LDA run on vanadium dioxide(R), (100) facet, 9.1 Å thick (remark: doubtful) finished: density of states within about 0.2 eV of the Fermi energy = 0.684 states/eV per atom